First-principles data

formula & case & method & remark & result \\
\hline
InGaZnO$_4$ (amorphous) & O atom (bonded to 4 Zn; 3.15 Å from the defect) at an O vacancy holding one H (charge +1; as H on metal; the missing O was bonded to 1 In, 1 Ga and 1 Zn; nearest metals Ga at 2.0 Å, Zn at 2.0 Å, In at 2.5 Å, Zn at 3.2 Å and In at 3.4 Å) & r²SCAN & such values missed their lab check; a learned potential made the glass; the sign means little, as η is near 1 & C_Q (e²qQ/h) of ¹⁷O -1.94 MHz; EFG tensor asymmetry 0.94 \\
amorphous indium gallium zinc oxide with an atomic ratio of In:Ga:Zn = 2:1:1 & O atom (bonded to 2 In and 2 Zn; 3.89 Å from the defect) at interstitial H (charge +1; as a hydroxyl; nearest metals Zn at 2.5 Å, Ga at 2.5 Å, In at 2.6 Å, Ga at 2.7 Å and In at 2.8 Å) & r²SCAN & such values missed their lab check; a learned potential made the glass & C_Q (e²qQ/h) of ¹⁷O 2.08 MHz; EFG tensor asymmetry 0.84 \\
In$_2$O$_3$ (amorphous) & O atom (bonded to 4 In at 2.15 to 2.34 Å), quenched structure 3, no defects & LAK on r²SCAN geometries & such values missed their lab check; a learned potential made the glass & C_Q (e²qQ/h) of ¹⁷O 1.69 MHz \\
amorphous indium gallium zinc oxide with an atomic ratio of In:Ga:Zn = 2:1:2 & O atom (bonded to 2 In and 1 Zn; 3.37 Å from the defect) at an O vacancy holding one H (charge +1; as H on metal; the missing O was bonded to 3 In; nearest metals In at 2.1 Å, In at 2.1 Å, In at 2.6 Å, In at 3.3 Å and Zn at 3.5 Å) & LAK on r²SCAN geometries & such values missed their lab check; a learned potential made the glass & C_Q (e²qQ/h) of ¹⁷O -2.83 MHz \\
amorphous indium gallium zinc oxide with an atomic ratio of In:Ga:Zn = 3:1:1 & O atom (bonded to 3 In and 1 Zn; 3.59 Å from the defect) at an O vacancy (charge +2; the missing O was bonded to 2 In and 2 Zn; nearest metals In at 2.0 Å, Zn at 2.3 Å, Zn at 2.3 Å, In at 3.0 Å and Zn at 3.4 Å) & LAK on r²SCAN geometries & such values missed their lab check; a learned potential made the glass; includes a lasting rearrangement of the glass & C_Q (e²qQ/h) of ¹⁷O 2.06 MHz \\
amorphous indium gallium zinc oxide with an atomic ratio of In:Ga:Zn = 3:1:2 & O atom (bonded to 3 In and 1 Zn at 1.90 to 2.27 Å), quenched structure 6, no defects & HSE06 on r²SCAN geometries & such values missed their lab check; a learned potential made the glass; the sign means little, as η is near 1 & C_Q (e²qQ/h) of ¹⁷O -1.61 MHz \\
amorphous indium gallium zinc oxide with an atomic ratio of In:Ga:Zn = 3:2:1 & O atom (bonded to 2 In and 1 Ga; to 2 In, 1 Ga and 1 Zn without the defect; 2.68 Å from the defect) at an O vacancy (charge +2; the missing O was bonded to 2 In and 1 Zn; nearest metals In at 2.3 Å, In at 2.6 Å, Zn at 2.8 Å, Ga at 2.9 Å and Ga at 3.4 Å) & r²SCAN & such values missed their lab check; a learned potential made the glass; the sign means little, as η is near 1 & C_Q (e²qQ/h) of ¹⁷O -3.94 MHz; EFG tensor asymmetry 0.92 \\
amorphous InZnO_x (In/Zn = 1/1) & O atom (bonded to 2 In and 1 Zn; to 3 In and 1 Zn without the defect; 2.09 Å from the defect) at an O vacancy (charge +2; the missing O was bonded to 3 In and 1 Zn; nearest metals In at 2.1 Å, Zn at 2.5 Å, In at 2.6 Å, In at 2.6 Å and In at 3.5 Å) & r²SCAN & such values missed their lab check; a learned potential made the glass; includes a lasting rearrangement of the glass & C_Q (e²qQ/h) of ¹⁷O 4.63 MHz; EFG tensor asymmetry 0.25 \\
amorphous In-Ga oxide (In:Ga = 1:1) & O atom (bonded to 3 Ga at 1.83 to 2.05 Å) (the lower in coupling of 2 such), defect-free, quenched sample 3 & LAK on r²SCAN geometries & such values missed their lab check; a learned potential made the glass & C_Q (e²qQ/h) of ¹⁷O 4.49 MHz \\
amorphous indium gallium zinc oxide with an atomic ratio of In:Ga:Zn = 2:2:1 & O atom (bonded to 2 Ga and 1 Zn; 2.90 Å from the defect) at interstitial H (charge +1; as a hydroxyl; nearest metals Ga at 2.2 Å, Ga at 2.5 Å, Ga at 2.7 Å, In at 2.8 Å and Ga at 3.3 Å) & HSE06 on r²SCAN geometries & such values missed their lab check; a learned potential made the glass & C_Q (e²qQ/h) of ¹⁷O 5.76 MHz \\
amorphous indium gallium zinc oxide with an atomic ratio of In:Ga:Zn = 4:2:3 & O atom (bonded to 2 In and 2 Zn; 3.25 Å from the defect) at interstitial H (charge -1; as H on metal; nearest metals Zn at 1.6 Å, In at 1.9 Å, In at 2.4 Å, In at 3.1 Å and In at 3.2 Å) & LAK on r²SCAN geometries & such values missed their lab check; a learned potential made the glass; usually not the lowest form at this charge; includes a lasting rearrangement of the glass & C_Q (e²qQ/h) of ¹⁷O 2.76 MHz \\
amorphous InZnO_x (In/Zn = 1/3) & O atom (bonded to 2 In and 2 Zn; 3.74 Å from the defect) at an O vacancy holding one H (charge +1; as H on metal; the missing O was bonded to 2 In and 2 Zn; nearest metals Zn at 1.8 Å, Zn at 2.3 Å, In at 2.5 Å, In at 2.6 Å and Zn at 2.8 Å) & r²SCAN & such values missed their lab check; a learned potential made the glass & C_Q (e²qQ/h) of ¹⁷O -1.68 MHz; EFG tensor asymmetry 0.80 \\
amorphous InZnO_x (In/Zn = 1/2) & O atom (bonded to 2 In and 1 Zn; 3.82 Å from the defect) at interstitial H (charge -1; as H on metal; nearest metals In at 1.9 Å, In at 1.9 Å, In at 3.1 Å, Zn at 3.1 Å and Zn at 3.2 Å) & r²SCAN & such values missed their lab check; a learned potential made the glass; usually not the lowest form at this charge; the sign means little, as η is near 1 & C_Q (e²qQ/h) of ¹⁷O -4.77 MHz; EFG tensor asymmetry 0.92 \\
Ga$_2$O$_3$ (amorphous) & O atom (bonded to 3 Ga at 1.81 to 2.02 Å), quenched structure 1, no defects & r²SCAN with semicore states & such values missed their lab check; a learned potential made the glass & C_Q (e²qQ/h) of ¹⁷O 5.34 MHz \\
amorphous Ga-Zn oxide (Ga:Zn = 1:1) & O atom (bonded to 2 Ga and 1 Zn; to 2 Ga and 2 Zn without the defect; 3.83 Å from the defect) at interstitial H (charge +1; as a hydroxyl; nearest metals Ga at 2.4 Å, Ga at 2.4 Å, Ga at 2.9 Å, Ga at 3.1 Å and Ga at 3.7 Å) & HSE06 on r²SCAN geometries & such values missed their lab check; a learned potential made the glass & C_Q (e²qQ/h) of ¹⁷O 3.93 MHz \\
amorphous indium gallium zinc oxide with an atomic ratio of In:Ga:Zn = 1:3:2 & O atom (bonded to 2 Ga and 1 Zn; 3.33 Å from the defect) at an O vacancy holding one H (charge +1; as H on metal; the missing O was bonded to 2 In and 1 Ga; nearest metals Ga at 1.8 Å, In at 2.1 Å, In at 2.2 Å, Ga at 3.1 Å and Ga at 3.2 Å) & HSE06 on r²SCAN geometries & such values missed their lab check; a learned potential made the glass & C_Q (e²qQ/h) of ¹⁷O -4.30 MHz \\
amorphous indium gallium zinc oxide with an atomic ratio of In:Ga:Zn = 10:1:1 & O atom (bonded to 4 In; to 3 In without the defect; 2.77 Å from the defect) at interstitial H (charge -1; as a hydroxyl; nearest metals In at 2.4 Å, In at 2.5 Å, In at 2.5 Å, In at 2.6 Å and In at 3.1 Å) & HSE06 on r²SCAN geometries & such values missed their lab check; a learned potential made the glass; it may ionize in a larger cell; metals trap two of the electrons, and in HSE06 such forms are almost never as stable as charge +1; includes a lasting rearrangement of the glass & C_Q (e²qQ/h) of ¹⁷O -2.29 MHz \\
amorphous indium gallium zinc oxide with an atomic ratio of In:Ga:Zn = 1:2:1 & O atom (bonded to 2 Ga and 1 Zn; 3.07 Å from the defect) at interstitial H (charge +1; as a hydroxyl; nearest metals Zn at 2.4 Å, Zn at 2.5 Å, Zn at 2.7 Å, Ga at 3.1 Å and Ga at 3.1 Å) & LAK on r²SCAN geometries & such values missed their lab check; a learned potential made the glass & C_Q (e²qQ/h) of ¹⁷O 3.92 MHz \\
amorphous InGaO_x (In/Ga = 3/1) & O atom (bonded to 2 In and 1 Ga; 3.30 Å from the defect) at an O vacancy (charge +2; the missing O was bonded to 2 In and 1 Ga; nearest metals In at 2.5 Å, In at 2.6 Å, Ga at 2.9 Å, Ga at 3.1 Å and In at 3.5 Å) & HSE06 on r²SCAN geometries & such values missed their lab check; a learned potential made the glass & C_Q (e²qQ/h) of ¹⁷O 3.78 MHz \\
amorphous In-Ga-Zn oxide (In:Ga:Zn = 5:1:6) & O atom (bonded to 2 In and 2 Zn at 1.98 to 2.27 Å), defect-free, quenched sample 4 & r²SCAN & such values missed their lab check; a learned potential made the glass & C_Q (e²qQ/h) of ¹⁷O 2.49 MHz; EFG tensor asymmetry 0.22 \\
amorphous InGaO_x (In/Ga = 2/1) & O atom (bonded to 3 In; 2.70 Å from the defect) at an O vacancy holding one H (charge +1; as H on metal; the missing O was bonded to 2 In and 1 Ga; nearest metals In at 2.0 Å, In at 2.1 Å, Ga at 2.8 Å, In at 3.1 Å and Ga at 3.2 Å) & r²SCAN & such values missed their lab check; a learned potential made the glass; includes a lasting rearrangement of the glass & C_Q (e²qQ/h) of ¹⁷O 5.18 MHz; EFG tensor asymmetry 0.21 \\
amorphous In-Ga-Zn oxide (In:Ga:Zn = 1:1:4) & O atom (bonded to 3 In and 1 Zn at 2.15 to 2.32 Å), defect-free, quenched sample 4 & LAK on r²SCAN geometries & such values missed their lab check; a learned potential made the glass & C_Q (e²qQ/h) of ¹⁷O 2.29 MHz \\
amorphous indium gallium zinc oxide with an atomic ratio of In:Ga:Zn = 1:4:1 & O atom (bonded to 1 Ga and 2 Zn at 1.82 to 2.02 Å), quenched structure 2, no defects & HSE06 on r²SCAN geometries & such values missed their lab check; a learned potential made the glass & C_Q (e²qQ/h) of ¹⁷O 4.53 MHz \\